Calculated properties

Crystal, System, Method, Remark, Result
the gas-phase reaction HfCl3(NH2) → HfCl3 + NH2, -, r2SCAN-D4//PBE0-D3(BJ), not checked against measurements, "bond dissociation enthalpy, ΔH_298 431.2 kJ/mol"
Mg at the Σ5 (310)[001] symmetric tilt grain boundary in fcc Cu, one solute atom per 0.81 nm², DFT-PBEsol, the same calculation in r2SCAN missed its lab check, "minimum segregation energy over all sites, relative to a substitutional site in bulk Cu (negative if bound) -0.96 eV"
"(111) face of TiN with a full O adlayer, one-third H-capped, occupying the positions of the missing next N layer", surface O atom (bonded to 3 Ti; 0.1 Å below the surface's top heavy atom; one of 8 alike), r2SCAN+rVV10, an idealized termination, O–Ti bond length 1.97 Å
tetragonal (P42/nmc) HfO2 with Y on 6.25% of the cation sites and compensating vacancies on 1.56% of the O sites, "clamped to the polar phase's (001) plane at -3% biaxial strain, in its own lowest orientation, one quasi-random Hf30Y2O63 cell", DFT-r2SCAN, not checked against measurements, mean electronic dielectric constant 4.69